Relaxed structures from a DFT study of Mo on Si's site at the Frank partial of interstitial type in Si (Fd-3m)

They can include metastable forms and reference structures, such as a clean host or a free molecule. Learned potentials proposed many of the starting structures, and made any amorphous part.

The defect in the dipole's cell (MoSi623, charge +2, net moment 0.2 μB), relaxed in r2SCAN:
624
Lattice="20.0514 -20.3168 -0.0005 20.2121 20.3168 -0.0013 0 0 15.3992" pbc="T T T"
Si 25.354 -12.397 0.019
Si 25.372 -10.054 0.046
Si 18.651 -9.756 0.02
Si 14.124 -9.154 0.009
Si 20.903 -9.006 0.034
Si 14.145 -6.763 0.042
Si 23.322 5.931 0.028
Si 18.801 9.015 0.029
Si 21.047 9.773 0.004
Si 14.335 12.379 0.03
Si 16.611 12.952 0.004
Si 27.659 -9.539 0.084
Si 27.658 -7.158 0.087
Si 20.936 -6.653 0.064
Si 29.929 -6.617 0.095
Si 23.218 -5.963 0.076
Si 16.382 -5.894 0.06
Si 29.942 -4.231 0.149
Si 23.275 -3.584 0.103
Si 16.398 -3.515 0.104
Si 25.57 -2.868 0.12
Si 11.809 -2.81 0.116
Si 18.68 -2.736 0.104
Si 20.994 0.384 0.131
Si 21.035 2.756 0.083
Si 16.458 3.595 0.115
Si 23.304 3.551 0.054
Si 16.5 5.97 0.082
Si 9.774 6.548 0.12
Si 18.777 6.664 0.056
Si 12.044 7.118 0.103
Si 12.041 9.497 0.085
Si 14.326 10.035 0.053
Si 18.721 -0.365 0.156
Si 25.488 -0.434 0.153
Si 14.171 2.884 0.151
Si 9.755 4.151 0.171
Si 14.186 0.467 0.262
Si 27.677 0.485 0.266
Si 11.921 -0.298 0.421
Si 8.289 -1.335 1.478
Si 6.001 -1.133 1.611
Si 5.942 1.129 1.673
Si 19.711 -19.146 1.786
Si 6.383 -4.758 1.846
Si 8.504 -3.63 1.843
Mo 29.435 -0.503 1.782
Si 33.454 1.129 1.793
Si 31.125 1.298 1.759
Si 3.831 1.958 1.762
Si 37.771 1.979 1.783
Si 22.122 16.01 1.846
Si 22.062 18.351 1.753
Si 19.911 19.16 1.787
Si 24.108 -16.058 1.884
Si 17.547 -15.993 1.868
Si 19.745 -15.198 1.877
Si 26.436 -13.255 1.943
Si 13.07 -13.197 1.887
Si 19.751 -12.865 1.909
Si 15.259 -12.227 1.904
Si 21.989 -12.136 1.924
Si 15.277 -9.867 1.932
Si 10.814 -9.554 1.895
Si 17.508 -9.013 1.948
Si 10.862 -7.177 1.889
Si 33.326 -4.765 1.928
Si 35.607 -4.251 1.901
Si 35.681 -1.932 1.855
Si 33.511 -1.134 1.884
Si 26.684 3.714 1.918
Si 31.147 3.656 1.878
Si 6.356 4.736 1.905
Si 33.282 4.785 1.871
Si 26.7 6.13 1.914
Si 28.839 7.248 1.883
Si 22.195 9.039 1.932
Si 28.889 9.625 1.886
Si 24.419 9.904 1.91
Si 17.705 12.146 1.925
Si 24.429 12.26 1.885
Si 19.937 12.882 1.9
Si 26.613 13.234 1.867
Si 19.928 15.214 1.87
Si 28.738 -10.458 2.014
Si 22.02 -9.797 1.955
Si 24.301 -9.171 1.972
Si 31.002 -7.54 2.016
Si 24.339 -6.8 1.994
Si 17.532 -6.65 1.981
Si 26.629 -6.184 2.009
Si 12.988 -6.023 1.97
Si 19.797 -5.876 1.992
Si 26.734 -3.756 2.018
Si 12.978 -3.589 2.031
Si 19.837 -3.513 2.024
Si 22.13 -2.78 2.028
Si 15.242 -2.735 2.037
Si 17.603 2.795 2.042
Si 24.458 2.779 1.98
Si 19.889 3.53 2.013
Si 19.919 5.893 1.982
Si 13.111 6.19 2.033
Si 22.177 6.678 1.957
Si 15.392 6.812 2.006
Si 8.693 7.48 2.031
Si 15.413 9.175 1.979
Si 17.687 9.81 1.953
Si 10.961 10.404 2.012
Si 13.25 13.226 1.958
Si 29.053 -3.11 2.099
Si 22.128 -0.404 2.063
Si 17.587 0.42 2.095
Si 24.388 0.376 2.061
Si 10.79 3.147 2.13
Si 13.074 3.786 2.068
Si 15.317 -0.342 2.16
Si 10.876 0.712 2.424
Si 8.819 -0.068 3.342
Si 27.875 0.583 3.265
Si 5.014 -1.92 3.557
Si 7.142 1.595 3.592
Si 34.605 1.943 3.641
Si 20.731 -18.34 3.711
Si 2.855 -1.155 3.668
Si 36.805 -1.145 3.715
Si 2.82 1.159 3.685
Si 36.765 1.17 3.696
Si 18.896 18.351 3.71
Si 20.818 -15.998 3.796
Si 23.037 -15.262 3.811
Si 16.455 -15.222 3.795
Si 16.429 -12.898 3.824
Si 23.072 -12.948 3.846
Si 18.644 -12.09 3.837
Si 11.963 -10.204 3.824
Si 9.713 -6.528 3.806
Si 5.176 -4.209 3.761
Si 9.73 -4.139 3.791
Si 32.303 -1.629 3.833
Si 27.889 2.975 3.823
Si 7.436 3.88 3.827
Si 29.963 4.241 3.804
Si 34.495 4.239 3.785
Si 29.993 6.622 3.808
Si 32.131 7.752 3.813
Si 25.579 9.205 3.838
Si 27.741 10.268 3.815
Si 21.049 12.114 3.827
Si 27.788 12.632 3.797
Si 16.614 12.947 3.848
Si 23.26 12.928 3.807
Si 23.219 15.249 3.775
Si 16.636 15.263 3.819
Si 18.85 16.008 3.792
Si 25.353 -12.398 3.868
Si 25.371 -10.054 3.896
Si 18.659 -9.748 3.869
Si 27.657 -9.538 3.933
Si 14.127 -9.15 3.859
Si 20.911 -8.997 3.883
Si 27.658 -7.156 3.936
Si 14.147 -6.76 3.892
Si 20.95 -6.642 3.911
Si 23.237 -5.951 3.92
Si 16.384 -5.892 3.91
Si 32.263 -3.945 3.878
Si 23.311 -3.568 3.939
Si 25.626 -2.864 3.932
Si 25.695 -0.43 3.9
Si 21.047 2.755 3.937
Si 23.321 3.547 3.914
Si 23.33 5.927 3.883
Si 16.499 5.971 3.933
Si 18.777 6.666 3.907
Si 25.557 6.815 3.862
Si 18.8 9.016 3.879
Si 12.041 9.498 3.939
Si 21.046 9.774 3.856
Si 14.326 10.034 3.905
Si 14.338 12.377 3.881
Si 29.931 -6.63 3.957
Si 29.958 -4.258 3.983
Si 16.401 -3.513 3.954
Si 11.807 -2.81 3.967
Si 18.683 -2.734 3.953
Si 18.734 -0.364 4.011
Si 21.013 0.383 3.991
Si 14.17 2.885 4.002
Si 16.457 3.596 3.967
Si 9.754 4.151 4.022
Si 9.774 6.548 3.972
Si 12.043 7.119 3.955
Si 30.303 -0.199 4.141
Si 14.183 0.467 4.114
Si 11.917 -0.298 4.273
Si 8.281 -1.335 5.329
Si 5.992 -1.133 5.461
Si 5.933 1.129 5.523
Si 31.415 1.409 5.529
Si 19.715 -19.144 5.635
Si 35.823 -1.96 5.638
Si 33.712 -1.124 5.617
Si 33.683 1.143 5.564
Si 3.82 1.957 5.612
Si 37.778 1.982 5.63
Si 22.058 18.355 5.603
Si 19.906 19.161 5.633
Si 24.105 -16.06 5.734
Si 17.547 -15.992 5.715
Si 19.744 -15.2 5.725
Si 13.089 -13.18 5.736
Si 10.814 -9.557 5.748
Si 10.863 -7.179 5.741
Si 6.381 -4.756 5.696
Si 35.631 -4.263 5.749
Si 8.502 -3.629 5.693
Si 31.187 3.709 5.72
Si 33.308 4.814 5.716
Si 28.84 7.241 5.745
Si 28.89 9.619 5.742
Si 24.429 12.259 5.735
Si 19.937 12.884 5.75
Si 26.612 13.235 5.717
Si 19.929 15.215 5.719
Si 22.121 16.014 5.694
Si 26.436 -13.255 5.793
Si 19.75 -12.868 5.758
Si 15.272 -12.214 5.753
Si 21.986 -12.141 5.773
Si 15.285 -9.858 5.781
Si 22.015 -9.805 5.805
Si 24.291 -9.182 5.822
Si 17.515 -9.005 5.797
Si 24.325 -6.817 5.845
Si 17.539 -6.644 5.829
Si 12.988 -6.024 5.82
Si 19.806 -5.87 5.838
Si 33.345 -4.773 5.798
Si 24.498 2.764 5.829
Si 26.743 3.627 5.807
Si 6.353 4.736 5.755
Si 19.921 5.893 5.832
Si 26.728 6.068 5.778
Si 22.18 6.676 5.809
Si 22.196 9.038 5.782
Si 15.413 9.174 5.83
Si 17.686 9.811 5.803
Si 24.421 9.903 5.762
Si 17.705 12.147 5.774
Si 13.261 13.222 5.814
Si 28.74 -10.453 5.864
Si 31.011 -7.535 5.879
Si 26.606 -6.205 5.86
Si 26.668 -3.794 5.879
Si 12.978 -3.59 5.881
Si 19.852 -3.506 5.866
Si 22.153 -2.777 5.864
Si 15.243 -2.735 5.886
Si 22.232 -0.402 5.876
Si 17.59 0.42 5.942
Si 24.544 0.368 5.864
Si 17.606 2.795 5.891
Si 19.894 3.53 5.861
Si 13.072 3.786 5.918
Si 13.11 6.19 5.884
Si 15.391 6.812 5.856
Si 8.692 7.484 5.881
Si 10.962 10.409 5.869
Si 28.975 -3.279 5.971
Si 15.319 -0.342 6.009
Si 10.789 3.146 5.98
Si 29.219 -0.887 6.234
Si 10.87 0.711 6.275
Si 8.811 -0.067 7.193
Si 5.009 -1.919 7.409
Si 31.018 0.077 7.414
Si 7.132 1.595 7.443
Si 2.849 -1.154 7.522
Si 2.814 1.159 7.54
Si 34.651 1.943 7.503
Si 20.723 -18.342 7.57
Si 20.815 -15.999 7.647
Si 16.458 -15.221 7.646
Si 5.176 -4.208 7.612
Si 9.729 -4.139 7.641
Si 32.637 -1.606 7.596
Si 36.81 -1.145 7.571
Si 36.799 1.17 7.563
Si 34.502 4.239 7.636
Si 27.786 12.632 7.647
Si 23.218 15.253 7.624
Si 18.859 16.009 7.644
Si 18.9 18.353 7.568
Si 23.035 -15.263 7.662
Si 16.431 -12.898 7.675
Si 23.072 -12.949 7.696
Si 25.354 -12.396 7.718
Si 18.645 -12.092 7.687
Si 11.963 -10.214 7.675
Si 25.373 -10.052 7.746
Si 18.656 -9.751 7.719
Si 14.126 -9.153 7.709
Si 20.906 -9.003 7.732
Si 14.148 -6.762 7.741
Si 9.712 -6.528 7.656
Si 32.272 -3.892 7.711
Si 27.932 2.837 7.728
Si 7.433 3.879 7.676
Si 29.969 4.204 7.653
Si 23.338 5.916 7.729
Si 29.99 6.589 7.664
Si 25.568 6.798 7.705
Si 32.128 7.739 7.662
Si 18.8 9.017 7.728
Si 25.583 9.194 7.685
Si 21.046 9.775 7.704
Si 27.74 10.268 7.666
Si 21.049 12.116 7.677
Si 14.343 12.372 7.736
Si 16.618 12.945 7.701
Si 23.258 12.932 7.655
Si 16.648 15.26 7.674
Si 27.66 -9.53 7.784
Si 27.665 -7.146 7.79
Si 20.939 -6.651 7.761
Si 29.943 -6.613 7.825
Si 23.221 -5.966 7.771
Si 16.386 -5.892 7.757
Si 23.279 -3.588 7.793
Si 16.405 -3.513 7.8
Si 25.571 -2.885 7.802
Si 11.807 -2.811 7.816
Si 18.69 -2.734 7.795
Si 25.625 -0.459 7.837
Si 18.761 -0.364 7.84
Si 21.056 0.379 7.806
Si 21.058 2.751 7.78
Si 14.17 2.884 7.85
Si 23.334 3.534 7.757
Si 16.457 3.596 7.814
Si 16.499 5.97 7.782
Si 9.773 6.548 7.822
Si 18.776 6.666 7.755
Si 12.042 7.119 7.806
Si 12.042 9.497 7.792
Si 14.327 10.03 7.757
Si 29.969 -4.232 7.882
Si 27.915 0.303 7.895
Si 9.752 4.151 7.871
Si 14.182 0.466 7.961
Si 11.917 -0.299 8.121
Si 8.275 -1.336 9.179
Si 5.985 -1.132 9.314
Si 31.429 1.37 9.35
Si 5.927 1.129 9.377
Si 33.706 1.149 9.428
Si 19.715 -19.144 9.504
Si 6.38 -4.756 9.546
Si 8.501 -3.629 9.543
Si 35.875 -1.962 9.528
Si 33.785 -1.111 9.526
Si 3.811 1.956 9.469
Si 37.778 1.98 9.508
Si 22.124 16.015 9.546
Si 22.054 18.356 9.461
Si 19.9 19.161 9.498
Si 24.103 -16.061 9.585
Si 17.545 -15.993 9.569
Si 19.742 -15.202 9.578
Si 26.435 -13.255 9.643
Si 13.086 -13.193 9.585
Si 19.749 -12.87 9.61
Si 15.268 -12.221 9.603
Si 21.985 -12.143 9.624
Si 15.281 -9.864 9.632
Si 10.814 -9.56 9.596
Si 17.51 -9.011 9.647
Si 10.864 -7.182 9.59
Si 33.343 -4.757 9.628
Si 35.634 -4.262 9.6
Si 31.192 3.677 9.558
Si 6.351 4.736 9.605
Si 33.309 4.798 9.57
Si 26.727 6.055 9.629
Si 22.18 6.674 9.65
Si 28.837 7.236 9.59
Si 22.195 9.037 9.628
Si 28.889 9.613 9.591
Si 24.419 9.906 9.602
Si 17.707 12.146 9.627
Si 24.427 12.262 9.58
Si 19.938 12.884 9.601
Si 26.611 13.235 9.567
Si 19.933 15.216 9.572
Si 28.74 -10.452 9.714
Si 22.012 -9.808 9.655
Si 24.289 -9.184 9.672
Si 31.013 -7.533 9.736
Si 24.316 -6.82 9.696
Si 17.532 -6.649 9.679
Si 26.598 -6.209 9.714
Si 12.989 -6.025 9.669
Si 19.796 -5.877 9.689
Si 26.64 -3.799 9.732
Si 12.98 -3.591 9.729
Si 19.836 -3.513 9.718
Si 22.128 -2.786 9.719
Si 15.246 -2.736 9.733
Si 22.177 -0.409 9.745
Si 24.455 0.355 9.747
Si 17.607 2.793 9.735
Si 24.487 2.753 9.685
Si 19.893 3.527 9.702
Si 26.743 3.608 9.651
Si 19.921 5.891 9.677
Si 13.111 6.188 9.732
Si 15.392 6.81 9.706
Si 8.691 7.484 9.731
Si 15.415 9.172 9.681
Si 17.687 9.811 9.654
Si 10.963 10.41 9.722
Si 13.262 13.233 9.659
Si 28.919 -3.172 9.798
Si 15.326 -0.343 9.85
Si 17.6 0.418 9.776
Si 10.789 3.146 9.828
Si 13.073 3.784 9.767
Si 28.846 -0.716 10.006
Si 10.874 0.71 10.122
Si 8.817 -0.067 11.038
Si 30.82 0.045 11.141
Si 5.002 -1.918 11.263
Si 7.14 1.595 11.288
Si 20.713 -18.344 11.439
Si 32.512 -1.6 11.395
Si 2.84 -1.155 11.383
Si 2.807 1.159 11.401
Si 36.77 1.17 11.436
Si 34.612 1.94 11.393
Si 18.911 18.353 11.446
Si 20.812 -16.001 11.501
Si 23.034 -15.264 11.513
Si 16.457 -15.225 11.501
Si 16.427 -12.903 11.527
Si 23.07 -12.95 11.547
Si 18.64 -12.096 11.538
Si 11.961 -10.219 11.523
Si 9.713 -6.529 11.504
Si 5.175 -4.207 11.463
Si 9.731 -4.139 11.489
Si 32.255 -3.898 11.543
Si 36.825 -1.144 11.462
Si 7.435 3.88 11.525
Si 29.957 4.184 11.49
Si 34.498 4.238 11.495
Si 29.99 6.576 11.504
Si 25.555 6.817 11.537
Si 32.125 7.732 11.509
Si 25.578 9.205 11.526
Si 27.741 10.266 11.514
Si 21.048 12.116 11.527
Si 27.788 12.631 11.496
Si 23.258 12.932 11.504
Si 16.647 15.261 11.525
Si 23.218 15.253 11.476
Si 18.859 16.009 11.498
Si 25.353 -12.397 11.568
Si 25.371 -10.053 11.596
Si 18.652 -9.755 11.569
Si 27.659 -9.532 11.634
Si 14.124 -9.156 11.558
Si 20.901 -9.008 11.583
Si 27.656 -7.149 11.64
Si 14.145 -6.765 11.591
Si 20.931 -6.657 11.612
Si 23.21 -5.973 11.623
Si 16.382 -5.895 11.609
Si 23.256 -3.597 11.647
Si 18.682 -2.737 11.649
Si 21.042 2.752 11.628
Si 27.89 2.842 11.602
Si 23.314 3.542 11.598
Si 23.329 5.923 11.575
Si 16.5 5.968 11.631
Si 18.777 6.665 11.603
Si 18.801 9.016 11.578
Si 12.044 9.493 11.639
Si 21.046 9.774 11.552
Si 14.328 10.034 11.604
Si 14.343 12.377 11.58
Si 16.619 12.946 11.554
Si 29.925 -6.583 11.658
Si 29.94 -4.183 11.699
Si 16.4 -3.516 11.652
Si 25.541 -2.894 11.661
Si 11.81 -2.811 11.664
Si 25.517 -0.47 11.728
Si 18.733 -0.366 11.695
Si 21.01 0.38 11.664
Si 14.171 2.883 11.698
Si 16.459 3.594 11.661
Si 9.754 4.151 11.72
Si 9.774 6.548 11.67
Si 12.045 7.115 11.655
Si 27.763 0.306 11.842
Si 14.189 0.466 11.806
Si 11.922 -0.299 11.967
Si 8.286 -1.335 13.025
Si 31.264 1.335 13.147
Si 5.997 -1.132 13.159
Si 5.941 1.129 13.223
Si 33.66 -1.116 13.349
Si 33.567 1.144 13.284
Si 3.829 1.958 13.313
Si 22.048 18.355 13.326
Si 19.687 -19.145 13.369
Si 24.107 -16.058 13.434
Si 17.54 -15.998 13.425
Si 19.739 -15.205 13.43
Si 13.077 -13.2 13.435
Si 10.814 -9.56 13.444
Si 10.863 -7.181 13.439
Si 6.382 -4.755 13.394
Si 35.623 -4.257 13.445
Si 8.504 -3.629 13.391
Si 35.783 -1.948 13.375
Si 37.739 1.974 13.383
Si 31.165 3.661 13.405
Si 33.293 4.786 13.423
Si 28.841 7.228 13.435
Si 28.892 9.61 13.44
Si 24.416 9.909 13.449
Si 24.427 12.263 13.429
Si 26.612 13.237 13.414
Si 19.929 15.216 13.426
Si 22.121 16.013 13.4
Si 19.892 19.16 13.376
Si 26.437 -13.254 13.492
Si 19.744 -12.873 13.461
Si 15.261 -12.226 13.453
Si 21.981 -12.146 13.474
Si 15.277 -9.868 13.482
Si 22.008 -9.811 13.505
Si 24.285 -9.189 13.523
Si 17.507 -9.014 13.497
Si 24.308 -6.825 13.547
Si 17.53 -6.652 13.531
Si 12.988 -6.025 13.519
Si 19.794 -5.879 13.541
Si 33.336 -4.758 13.465
Si 24.454 2.771 13.529
Si 26.688 3.682 13.47
Si 6.355 4.737 13.454
Si 19.918 5.892 13.528
Si 26.704 6.101 13.465
Si 22.175 6.678 13.499
Si 22.194 9.039 13.477
Si 15.415 9.174 13.529
Si 17.688 9.811 13.505
Si 17.705 12.148 13.481
Si 19.937 12.884 13.453
Si 13.256 13.232 13.502
Si 28.74 -10.454 13.562
Si 31.007 -7.53 13.562
Si 26.589 -6.219 13.567
Si 26.619 -3.811 13.584
Si 12.979 -3.591 13.58
Si 19.832 -3.515 13.573
Si 22.122 -2.784 13.578
Si 15.243 -2.737 13.585
Si 22.123 -0.407 13.604
Si 17.588 0.419 13.634
Si 24.374 0.371 13.609
Si 17.602 2.793 13.587
Si 19.887 3.529 13.554
Si 13.075 3.783 13.616
Si 13.112 6.187 13.582
Si 15.393 6.811 13.555
Si 8.694 7.482 13.58
Si 10.961 10.411 13.56
Si 28.899 -3.204 13.655
Si 15.318 -0.343 13.704
Si 10.791 3.146 13.678
Si 28.733 -0.761 13.882
Si 10.878 0.71 13.971
Si 8.82 -0.069 14.888
Si 30.709 -0.012 14.999
Si 5.023 -1.921 15.108
Si 7.145 1.595 15.139
Si 2.867 -1.155 15.225
Si 2.827 1.158 15.24
Si 20.739 -18.34 15.271
Si 20.819 -15.997 15.349
Si 5.178 -4.21 15.312
Si 9.731 -4.138 15.339
Si 32.455 -1.627 15.281
Si 36.732 -1.149 15.325
Si 36.681 1.166 15.295
Si 34.49 1.913 15.265
Si 29.947 4.182 15.342
Si 34.478 4.22 15.348
Si 27.787 12.635 15.343
Si 23.221 15.248 15.325
Si 18.846 16.011 15.348
Si 18.843 18.357 15.299
Si 23.039 -15.261 15.362
Si 16.443 -15.235 15.351
Si 16.419 -12.909 15.377
Si 23.072 -12.947 15.396
Si 18.635 -12.099 15.388
Si 11.961 -10.213 15.373
Si 9.713 -6.527 15.353
Si 32.246 -3.932 15.391
Si 27.834 2.944 15.389
Si 7.437 3.88 15.375
Si 29.995 6.584 15.36
Si 25.544 6.834 15.387
Si 32.125 7.739 15.358
Si 25.573 9.218 15.377
Si 27.739 10.271 15.359
Si 21.051 12.113 15.377
Si 23.261 12.927 15.355
Si 16.633 15.27 15.377
